Simulation summary

1. LaRhSn5 [P4/mmm]: DFT-PBEsol electronic density of states near the Fermi level (within about 0.4 eV) 0.486 states/eV per atom
2. Rh₃YB₂ [P6/mmm], Cl_B, sublattice concentration 1/12: HSE12s (remark: doubtful: the cell isn't fully relaxed) electronic density of states near the Fermi level (within about 0.4 eV) 0.263 states/eV per atom
3. Ca2Pd4AgSb3 [P-4m2], neutral Ag-on-Pd antisite (site 3 of 3), 30-atom cell: WC electronic density of states near the Fermi level (within about 0.4 eV) 0.427 states/eV per atom
4. InPt₄Hf [P2₁/m]: DFT-PBEsol electronic density of states near the Fermi level (within about 0.4 eV) 0.382 states/eV per atom
5. RhZn2Ga [P4/mmm]: DFT-r2SCAN electronic density of states near the Fermi level (within about 0.4 eV) 0.373 states/eV per atom
6. A15 IrNb₃, Sb_Ir, 12.5% Sb-doped: DFT-HSE06 electronic density of states near the Fermi level (within about 0.4 eV) 0.550 states/eV per atom
7. Ge₄Bi₃InTe₁₀ [Pm], neutral V_Bi (site 3 of 3), supercell of 36 atoms: DFT-HSE06 electronic density of states near the Fermi level (within about 0.4 eV) 0.268 states/eV per atom
8. Ti₅W₃Si₈ [Pmm2], neutral V_Si (site 2 of 4), supercell of 32 atoms: DFT-HSE06 electronic density of states near the Fermi level (within about 0.4 eV) 0.425 states/eV per atom
9. NiVZr [Amm2]: DFT-HSE06 electronic density of states near the Fermi level (within about 0.4 eV) 0.791 states/eV per atom
10. Fe₂YGe₂ [I4/mmm]: DFT-r2SCAN electronic density of states near the Fermi level (within about 0.4 eV) 0.649 states/eV per atom, degree of spin polarisation around EF -33.98 %, largest atomic spin magnetic moment 2.399 μB
11. Sn₃Ti₅ [P6₃/mcm], Pb_Ti (8-fold site), sublattice concentration 1/20: TM electronic density of states near the Fermi level (within about 0.4 eV) 0.932 states/eV per atom
12. La3PdGa3Ge2 [P-62m], Bi substituting for Ge, 25% Bi: r2SCAN+SOC electronic density of states near the Fermi level (within about 0.4 eV) 0.458 states/eV per atom
13. SnMoW [I4/mmm], Nb_Mo, sublattice concentration 1/10: DFT-PBEsol electronic density of states near the Fermi level (within about 0.4 eV) 0.428 states/eV per atom
14. ordered Ge₁.₇₅Si₀.₂₅C [P3m1], neutral V_C (site 1 of 4), supercell of 36 atoms: DFT-HSE06 electronic density of states near the Fermi level (within about 0.4 eV) 0.117 states/eV per atom
15. Ga₄PtRh [P4/mmm], neutral Pt_Rh, supercell of 48 atoms: DFT-PBEsol (remark: doubtful) electronic density of states near the Fermi level (within about 0.4 eV) 0.440 states/eV per atom
16. PtFeTi₂ [P4/mmm], Ta_Ti, sublattice concentration 1/16: DFT-PBEsol electronic density of states near the Fermi level (within about 0.4 eV) 0.902 states/eV per atom
17. Au₃NbZr₄ [P4/mmm], Hf_Nb, sublattice concentration 1/4: r2SCAN+SOC electronic density of states near the Fermi level (within about 0.4 eV) 0.927 states/eV per atom
18. HfZrAl4 [F-43m]: rMGGAC electronic density of states near the Fermi level (within about 0.4 eV) 0.325 states/eV per atom
19. Sc₄PS₄ [I4/m], neutral V_S, supercell of 36 atoms: DFT-HSE06 electronic density of states near the Fermi level (within about 0.4 eV) 0.267 states/eV per atom
20. ordered Ta₀.₅Nb₀.₅MoS₄ [Pmm2], neutral V_Mo (site 1 of 2), supercell of 24 atoms: rVV10 electronic density of states near the Fermi level (within about 0.4 eV) 0.715 states/eV per atom
21. ordered PtGe₀.₅Si₀.₅ [Pmc2₁], neutral V_Pt (site 2 of 4), supercell of 32 atoms: DFT-HSE06 electronic density of states near the Fermi level (within about 0.4 eV) 0.209 states/eV per atom
22. Sc6Ge2PS3 [P-1], I substituting for S (site 2 of 2), 1 in 9: HISS electronic density of states near the Fermi level (within about 0.4 eV) 0.203 states/eV per atom
23. AlCu₂Pt₄Ru [P4/mmm], neutral Ru_Pt, supercell of 32 atoms: DFT-PBEsol electronic density of states near the Fermi level (within about 0.4 eV) 0.893 states/eV per atom
24. γ′-Co₃Ta: DFT-r2SCAN electronic density of states near the Fermi level (within about 0.4 eV) 0.803 states/eV per atom
25. Hf2MoTi2S5Se5 [Cm]: DFT-PBEsol electronic density of states near the Fermi level (within about 0.4 eV) 0.399 states/eV per atom, degree of spin polarisation around EF 10.25 %, largest atomic spin magnetic moment 0.726 μB
26. Sc3CoAl5 [Amm2], neutral Sc-on-Al antisite (6-fold site), 36-atom cell: DFT (LDA) electronic density of states near the Fermi level (within about 0.4 eV) 0.585 states/eV per atom
27. AlGa₂Ca₅ [Fmmm], neutral V_Ca (8-fold site), supercell of 32 atoms: DFT-PBEsol electronic density of states near the Fermi level (within about 0.4 eV) 0.898 states/eV per atom
28. Hf₂ScCaN₄ [Imma], neutral Hf_Sc, supercell of 32 atoms: DFT-HSE06 electronic density of states near the Fermi level (within about 0.4 eV) 0.162 states/eV per atom
29. Ga₂ScLa [P4/mmm], neutral V_La, supercell of 32 atoms: DFT-HSE06 electronic density of states near the Fermi level (within about 0.4 eV) 0.458 states/eV per atom
30. Ni₄Co₃W [I4/mmm], Fe_Co (next to 4 Co and 8 Ni), sublattice concentration 1/12: DFT-r2SCAN electronic density of states near the Fermi level (within about 0.4 eV) 0.779 states/eV per atom, degree of spin polarisation around EF -41.31 %, total spin magnetic moment of the cell 27.38 μB, largest atomic spin magnetic moment 3.185 μB
31. Al₃CuTi₄ [P4/mmm], Sn_Al (site 2 of 2), sublattice concentration 1/12: DFT-PBEsol electronic density of states near the Fermi level (within about 0.4 eV) 0.871 states/eV per atom
32. Rh₃ZrY₂ [P3̄m1]: DFT (LDA) electronic density of states near the Fermi level (within about 0.4 eV) 0.635 states/eV per atom